According to r²SCAN, Rb2NaInH6 [#225] has a formation energy of -0.2 eV atom⁻¹.
According to r2SCAN+rVV10, Tl2ZrSeS2 [#11] has a zirconium electric field gradient (Vzz) of 1.40 ×10²¹ V/m², an EFG asymmetry parameter η at the Zr site of 0.16, a magnitude of the Zr quadrupole coupling constant of 5.96 MHz, a max. NQR freq. (Zr) of 1.78 MHz, a selenium electric field gradient (Vzz) of 9.42 ×10²¹ V/m² and an EFG asymmetry parameter η at the Se site of 0.31.
At the r²SCAN level, La2Ni4AuGe3 [#115] shows a DOS at EF of 0.71 per eV per atom.
At the r2SCAN+rVV10 level, C4H3N3O4 [#14] shows an avg. Bader vol. (C) of 6.8 Å³, an avg. Bader vol. (H) of 2.9 Å³, an avg. Bader vol. (O) of 16.2 Å³ and an avg. Bader vol. (N) of 11.1 Å³.
According to r²SCAN, Hf2Fe5GeB2 [#127] has a bulk resistivity times mean free path along the axis where the product is largest of 41.6 ×10⁻¹⁶ Ω m² and a transport spin polarization of 25 %.
At the r²SCAN level, CaSc3Ag4 [#123] shows a DOS at EF of 0.73 per eV per atom.
At the r²SCAN level, La3Ir4Sn4 [#217] shows a CIELAB lightness L* of 77, a colour parameter a* of 2, a CIELAB b* (+ yellow, − blue) of 2 and a chroma in the CIE L*a*b* colour space of 3.
According to r²SCAN, La5CoAl2 [#55] has a C_abs/V of a small sphere in water (400–700 nm) of 17 μm²/μm³ and a C_abs/V of a small sphere in water (700–1350 nm) of 5.0 μm²/μm³.
According to r²SCAN, Ag4Au3Ga2 [#12] has an ε2^inter(0.5 eV) of 74, an ε2^inter(0.75 eV) of 64, an ε2^inter(1 eV) of 56, an ε2^inter(1.25 eV) of 32, an ε2^inter(1.5 eV) of 21 and an ε2^inter(2 eV) of 12.
At the r²SCAN level, ScMo3Fe8 [#156] shows a bulk elastic modulus of 173 GPa.
At the r2SCAN+U+rVV10 level, K2MnI2Cl2 [#12] shows an abs(m_spin) on Mn (SOC) of 4.37 Bohr magnetons.
According to r²SCAN, Sc3S4 [#12] has a position of the reflectivity dip of 720 nm and a dip reflectance of 11 %.
At the HSE06 level, CuSnSbTe3 [#11] shows a calculated energy gap of 0.0 eV.
According to r²SCAN, FePd [#51] has a bulk elastic modulus of 173 GPa.
At the r2SCAN+U level, RbCaUCl6 [P-31c] shows a volume per atom of 35 Å³ per atom.
At the r²SCAN level, LaPd2P2 [#139] shows a 3p-projected electron count per P site in the occupied bands of 3.5 and a mean energy of the filled phosphorus 3p states measured from the Fermi level of -4.52 eV.